DFT results

Calculations on self-trapped holes (a peroxide at charge +2) in amorphous Ga-Zn oxide (Ga:Zn = 5:1) (averaged over sites at the valence band maximum) with r²SCAN (remark: a learned potential made the glass; not checked against measurements, and a related check on crystals missed) yield a (0/+2) level's depth below the conduction band minimum of 2.31 eV and a (0/+2) level relative to the valence band maximum of -0.10 eV.
Calculations on the N_O defect in amorphous InGaZnO4 with a low mass density of 4.75 g cm⁻³ (oxygen position formerly bound to one gallium (1.84 Å) and two indium atoms (2.04, 2.11 Å)) with r²SCAN (remark: a learned potential made the glass; not checked against measurements, and a related check on crystals missed; a single hole may be bound too weakly; one site in one model) yield a (0/+1) level's depth below the conduction band minimum of 0.55 eV and a (0/+1) level relative to the valence band maximum of 0.81 eV.
Calculations on interstitial O in amorphous Ga-Zn oxide (Ga:Zn = 1:2) (at a site where it rests at charge 0 as a peroxide ion, with O bonded to Zn at 1.96 Å, Ga at 1.98 Å, and O bonded to Ga at 1.89 Å, Zn at 2.08 Å) with r²SCAN (remark: a learned potential made the glass; not checked against measurements, and a related check on crystals missed; a single hole may be bound too weakly; one site in one model; the holes would rather be in the valence band) yield a (-1/0) level's depth below the conduction band minimum of 1.80 eV and a (-1/0) level relative to the valence band maximum of -0.24 eV.
Calculations on H_i in a-In-Si-Zn-O (In:Si:Zn = 3:1:2) (model 5 (145 atoms/cell)) with r²SCAN (remark: a learned potential made the glass; not checked against measurements; the RPA puts such levels lower in energy) yield an Ec − E(+1/-1) between the ground-state sites of the two charge states (q = -1: hydride only) of -0.93 eV and an EC − ε(+1/-1) with each charge state at its lowest-energy site of -0.66 eV.
With HSE, we obtain for an Y_Mo center in molybdenite (moly disulfide) [P63/mmc] (remark: not checked against measurements) a (-2/-1) level's depth below the conduction band minimum of 0.48 eV.
Calculations on an O vacancy in amorphous In2O3 (in cells of 150 atoms) (site mean) with HSE06 (relaxed in HSE06) (remark: a learned potential made the glass; not checked against measurements; the RPA puts such levels lower in energy; leaves out sites that trap nothing, so probably too deep for the whole film; some of its traps are shallow in r2SCAN, and may ionise in a larger cell) yield a (0/+2) level's depth below the conduction band minimum of -0.95 eV and an EC − ε(+2/0) after any downhill hop in each charge state of -1.07 eV.